DFT results

According to r²SCAN+rVV10, wurtzite AlN co-doped with Ca (8.33% of cation sites) and Si (8.33% of cation sites) (zero stress, single Al40Ca4Si4N48 SQS, lowest-energy unconstrained switching path found, 48 f.u. reversed) (remark: not checked against measurements) has a switching barrier of 79.9 meV per formula unit. At the DFT-LDA level, wurtzite GaN with Gd on 8.33% of the cation sites (stress-free, one quasi-random Ga44Gd4N48 cell, lowest unconstrained path found for polarization reversal in 48 formula units) (remark: not checked against measurements) shows a switching barrier of 100.9 meV per formula unit.